With r²SCAN, we obtain for Ca<sub>2</sub>Fe<sub>5</sub>B<sub>4</sub> (Fmmm) an average QTAIM atomic volume of Ca of 12.3 Å3, an average QTAIM atomic volume of Fe of 12.6 Å3 and an average QTAIM atomic volume of B of 11.2 Å3.
With r²SCAN, we obtain for FeNiRh<sub>2</sub> (I-4m2) an average QTAIM atomic volume of Fe of 10.1 Å3, an average QTAIM atomic volume of Ni of 11.0 Å3 and an average QTAIM atomic volume of Rh of 15.0 Å3.
With r²SCAN, we obtain for ScHfNi<sub>2</sub>Sn<sub>2</sub> (P3m1) an average QTAIM atomic volume of Sc of 11.3 Å3, an average QTAIM atomic volume of Hf of 15.1 Å3, an average QTAIM atomic volume of Ni of 17.1 Å3 and an average QTAIM atomic volume of Sn of 24.1 Å3.
Calculations on LiTl<sub>2</sub>AsI<sub>6</sub> (R3) with r2SCAN+rVV10 yield an average QTAIM atomic volume of Li of 4.2 Å3, an average QTAIM atomic volume of Tl of 34.3 Å3, an average QTAIM atomic volume of As of 18.1 Å3 and an average QTAIM atomic volume of I of 45.5 Å3.
With r²SCAN, we obtain for SrB<sub>12</sub>Cl<sub>12</sub> (P31c) an average QTAIM atomic volume of Sr of 21.7 Å3, an average QTAIM atomic volume of B of 5.7 Å3 and an average QTAIM atomic volume of Cl of 31.0 Å3.
Calculations on C4H16Cl4N2O2Pd (P21/c) with r2SCAN+rVV10 yield an average QTAIM atomic volume of N of 10.2 Å3, an average QTAIM atomic volume of H of 4.1 Å3, an average QTAIM atomic volume of Pd of 21.6 Å3, an average QTAIM atomic volume of C of 7.8 Å3, an average QTAIM atomic volume of O of 20.5 Å3 and an average QTAIM atomic volume of Cl of 28.8 Å3.
Calculations on Y<sub>6</sub>Pd<sub>5</sub>Cu (Cmmm) with r²SCAN yield an average QTAIM atomic volume of Y of 15.7 Å3, an average QTAIM atomic volume of Pd of 27.6 Å3 and an average QTAIM atomic volume of Cu of 23.5 Å3.
With r2SCAN+rVV10, we obtain for C<sub>15</sub>H<sub>18</sub>ClNO<sub>2</sub> (P-1) an average QTAIM atomic volume of C of 8.8 Å3, an average QTAIM atomic volume of H of 6.3 Å3, an average QTAIM atomic volume of O of 17.5 Å3, an average QTAIM atomic volume of N of 13.2 Å3 and an average QTAIM atomic volume of Cl of 29.5 Å3.
With r²SCAN, we obtain for Ag4Zn8Al (Pmm2) an average QTAIM atomic volume of Ag of 18.2 Å3, an average QTAIM atomic volume of Zn of 14.6 Å3 and an average QTAIM atomic volume of Al of 14.6 Å3.
Calculations on ordered LaI<sub>0.5</sub>Br<sub>2.5</sub> (Pm) with r2SCAN+rVV10 yield an average QTAIM atomic volume of La of 21.0 Å3, an average QTAIM atomic volume of I of 42.4 Å3 and an average QTAIM atomic volume of Br of 33.2 Å3.
With r²SCAN, we obtain for ZrMn<sub>6</sub>Sn<sub>6</sub> (P6/mmm) an average QTAIM atomic volume of Zr of 17.2 Å3, an average QTAIM atomic volume of Mn of 13.8 Å3 and an average QTAIM atomic volume of Sn of 24.2 Å3.
With r²SCAN, we obtain for Pd<sub>4</sub>Cu<sub>5</sub>Si (P-1) an average QTAIM atomic volume of Pd of 15.6 Å3, an average QTAIM atomic volume of Cu of 11.1 Å3 and an average QTAIM atomic volume of Si of 11.0 Å3.
Calculations on Rb<sub>2</sub>ReBr<sub>2</sub>Cl<sub>4</sub> (I4/mmm) with r2SCAN+rVV10 yield an average QTAIM atomic volume of Rb of 27.3 Å3, an average QTAIM atomic volume of Re of 13.8 Å3, an average QTAIM atomic volume of Br of 34.2 Å3 and an average QTAIM atomic volume of Cl of 29.8 Å3.
With r²SCAN, we obtain for La4PdPt2 (C2/m) an average QTAIM atomic volume of La of 28.6 Å3, an average QTAIM atomic volume of Pd of 30.3 Å3 and an average QTAIM atomic volume of Pt of 32.8 Å3.
Calculations on CaPd<sub>2</sub>Zn<sub>9</sub> (P6/mmm) with r²SCAN yield an average QTAIM atomic volume of Ca of 13.6 Å3, an average QTAIM atomic volume of Pd of 17.6 Å3 and an average QTAIM atomic volume of Zn of 15.8 Å3.
With r²SCAN, we obtain for Ag5Zn2Al2 (P-1) an average QTAIM atomic volume of Ag of 19.0 Å3, an average QTAIM atomic volume of Zn of 14.3 Å3 and an average QTAIM atomic volume of Al of 12.0 Å3.
Calculations on CmSi<sub>3</sub>N<sub>5</sub> (P2<sub>1</sub>2<sub>1</sub>2<sub>1</sub>) with r²SCAN yield an average Bader volume of Cm of 18.3 Å3, an average QTAIM atomic volume of Si of 3.1 Å3 and an average QTAIM atomic volume of N of 15.2 Å3.
With r2SCAN+rVV10, we obtain for K2AgYBr6 (P21/c) an average QTAIM atomic volume of K of 21.5 Å3, an average QTAIM atomic volume of Ag of 20.1 Å3, an average QTAIM atomic volume of Y of 14.7 Å3 and an average QTAIM atomic volume of Br of 38.9 Å3.
With r2SCAN+rVV10, we obtain for Na2CePaSe4 (P2/m) an average QTAIM atomic volume of Na of 9.6 Å3, an average QTAIM atomic volume of Ce of 21.4 Å3, an average QTAIM atomic volume of Pa of 22.7 Å3 and an average QTAIM atomic volume of Se of 37.5 Å3.
Calculations on YCu<sub>8</sub>In<sub>3</sub> (R3m) with r²SCAN yield an average QTAIM atomic volume of Y of 14.3 Å3, an average QTAIM atomic volume of Cu of 13.8 Å3 and an average QTAIM atomic volume of In of 18.8 Å3.
With r2SCAN+rVV10, we obtain for Ag3Br3F (Cmcm) an average QTAIM atomic volume of Ag of 18.6 Å3, an average QTAIM atomic volume of Br of 29.0 Å3 and an average QTAIM atomic volume of F of 15.3 Å3.
Calculations on δ-Pd<sub>2</sub>Al<sub>3</sub> with r²SCAN yield an average QTAIM atomic volume of Pd of 27.8 Å3 and an average QTAIM atomic volume of Al of 8.0 Å3.
Calculations on C12H12AgN3O5 (P-1, triclinic) with r2SCAN+rVV10 yield an average QTAIM atomic volume of Ag of 19.3 Å3, an average QTAIM atomic volume of C of 8.9 Å3, an average QTAIM atomic volume of O of 14.2 Å3, an average QTAIM atomic volume of N of 10.6 Å3 and an average QTAIM atomic volume of H of 6.0 Å3.
With r²SCAN, we obtain for MgZr<sub>2</sub>Ir<sub>3</sub> (P4/mmm) an average QTAIM atomic volume of Mg of 5.2 Å3, an average QTAIM atomic volume of Zr of 12.1 Å3 and an average QTAIM atomic volume of Ir of 24.1 Å3.